First-principles data

With PET-MAD-S 1.6 (machine-learned potential), we obtain for tetragonal ordered Zr0.25Ti0.75Au [P4mm] a formation energy of -0.47 eV atom⁻¹. With r2SCAN, we obtain for rhombohedral ordered In0.8Ga0.2P [R3m] an atomic volume of 24.7 Å³ per atom. Calculations on K2CdFCl3 [Immm] with LDA yield an atomic volume of 23.9 Å³ per atom. Calculations on trigonal NaLiMgS2 [P3m1] with r2SCAN (remark: doubtful) yield a mh* (harmonic average over directions) of 1.106 m_0. With r²SCAN+D3(BJ), we obtain for rhombohedral Zr3SeS5 [R3] (+1% biaxial strain in the (0001) plane) an atomic volume of 23.6 Å³ per atom. With PBEsol, we obtain for Y4GaAs5 [Imm2] an average electron effective mass of 0.87 m_0. With PBEsol, we obtain for tetragonal LaLi5F8 [I-4m2] an atomic volume of 10.9 Å³ per atom. With HSE06, we obtain for hexagonal ordered Si0.5Sn0.5 [P-6m2] (+1.6% biaxial strain in the (0001) plane) a calculated band-gap energy of 0.43 eV. With LDA, we obtain for 1T-ZrTe2 [P-3m1] (+1.5% uniaxial strain along [1-100]) an atomic volume of 28.4 Å³ per atom. With r2SCAN, we obtain for orthorhombic RbCa2TaO5 [Immm] (remark: without LO-TO splitting) a maximum zone-center phonon frequency (no LO-TO splitting) of 737 1/cm. Calculations on In2AlGaS4 [I-42m] with HSE06 yield an elastic stiffness c44 of 25.98 GPa, a Hill-averaged Poisson ratio of 0.218, a polycrystalline longitudinal elastic wave velocity vl of 4.187 km/s, a transverse elastic wave velocity in the polycrystal of 2.515 km/s and a ΘD (elastic) of 291.2 K. With PBEsol, we obtain for MoTi2SiC4 [P3m1] a formation energy of 0.05 eV atom⁻¹. Calculations on tetragonal TiAu4 [I4/m] with BEEF-vdW yield an atomic volume of 17.8 Å³ per atom. Calculations on SrNi2Si2 [I4/mmm] with LDA (VWN) yield a DOS within ~0.2 eV of EF of 0.594 states/eV per atom. With PBEsol, we obtain for monoclinic MgCu2InGaS5 [Cm] an atomic volume of 20.0 Å³ per atom. Calculations on hexagonal Ti2PtPdIn2 [P-6m2] with LDA yield an atomic volume of 16.5 Å³ per atom. Calculations on tetragonal ZrZn2Sb [I-4m2] with r2SCAN yield a DOS within ~0.2 eV of EF of 0.359 states/eV per atom, a mean magnitude of the group velocity on the Fermi surface of 5.316 10⁵ m/s, an intraband plasma frequency ωp (isotropic average) of 4.228 eV, a bare in-plane plasma frequency ωp,ab of 4.590 eV, a c-axis Drude plasma frequency of 3.388 eV and a directionally averaged resistivity–mean free path product of 17.61 10⁻¹⁶ Ω m². With r2SCAN, we obtain for rhombohedral Pt2Cu3 [R-3m] (-2.4% biaxial strain in the (0001) plane) a DOS within ~0.2 eV of EF of 0.331 states/eV per atom, a strain-induced change in total energy of 19.24 meV/atom and a mean in-plane normal stress in the tension-positive convention of -10.64 GPa. Calculations on tetragonal Ru2Al3 [I4/mmm] with BEEF-vdW yield a DOS within ~0.2 eV of EF of 0.262 states/eV per atom, an intraband plasma frequency ωp (isotropic average) of 4.184 eV, a bare in-plane plasma frequency ωp,ab of 4.703 eV, a c-axis Drude plasma frequency of 2.876 eV, a directionally averaged resistivity–mean free path product of 17.24 10⁻¹⁶ Ω m² and an ab-plane ρ × λ of 13.99 10⁻¹⁶ Ω m². Calculations on MnGa [Cmcm] with HSE06 yield a wavenumber of the lowest-lying optical phonon at the Brillouin zone centre (negative if imaginary) of 72.84 1/cm. Calculations on orthorhombic Ag4Al3 [Immm] with EAM (force field) (remark: doubtful: it relaxed to a cell whose proportions differ from the given one's by over 8%) yield a wavenumber of the lowest-lying optical phonon at the Brillouin zone centre (negative if imaginary) of 38.58 1/cm. Calculations on KN3 [R-3m] (+2.25% shear strain between [1-100] and [11-20]) with HSE06+BSE yield a ground-state direct-exciton binding energy of 4.081 eV and a lowest optically allowed excitonic transition energy of 4.500 eV. With LDA, we obtain for tetragonal Cu2NiIn [P4/mmm] an atomic volume of 12.8 Å³ per atom. With LDA, we obtain for triclinic ZnCdHgO3 [P1] an atomic volume of 14.4 Å³ per atom. With HSE06, we obtain for La2PtCu [Amm2] (-3.6% biaxial strain in the (100) plane, other dimensions held) a DOS within ~0.2 eV of EF of 0.718 states/eV per atom, a mean magnitude of the group velocity on the Fermi surface of 4.416 10⁵ m/s, a strain-induced change in total energy of 29.93 meV/atom and a mean in-plane normal stress in the tension-positive convention of -5.738 GPa. Calculations on rhombohedral In4GaPAs4 [R3m] (+1.5% biaxial strain in the (0001) plane) with PBEsol (remark: without LO-TO splitting) yield a maximum zone-center phonon frequency (no LO-TO splitting) of 334 1/cm. Calculations on KAuCdS2 [P2/c] with PBEsol yield a wavenumber of the lowest-lying optical phonon at the Brillouin zone centre (negative if imaginary) of 35.73 1/cm, a mean clamped-ion dielectric constant of 5.220 and an orientationally averaged refractive index in the long-wavelength limit of 2.285. With HSE06, we obtain for Hf3V2CN4 [P3m1] (remark: doubtful) an atomic volume of 10.7 Å³ per atom. With r2SCAN, we obtain for Zn3CdBi2P2N8 [P1] (on the lattice of Zn3CdIn2P2N8) a wavenumber of the lowest-lying optical phonon at the Brillouin zone centre (negative if imaginary) of 48.72 1/cm. With HSE06, we obtain for Y4SnN2S [P-6m2] a formation energy of -1.63 eV atom⁻¹. With SCAN, we obtain for hexagonal MoVC2 [P63/mmc] (remark: doubtful: it includes the strain energy of another functional's geometry) a formation energy of -0.21 eV atom⁻¹. Calculations on rhombohedral ZnGa4As4S [R3m] with PET-OMat-S (machine-learned potential) yield an elastic stiffness c44 of 32.48 GPa, a Hill-averaged Poisson ratio of 0.246, a polycrystalline longitudinal elastic wave velocity vl of 4.758 km/s, a transverse elastic wave velocity in the polycrystal of 2.761 km/s and a ΘD (elastic) of 319.8 K.